* GeSb4S7 [P-3m1]: BSE on r²SCAN linear dichroism of the S K edge 0.21 Mb, depth of the S K edge's first peak under the conduction band by the Bethe-Salpeter equation -0.7 eV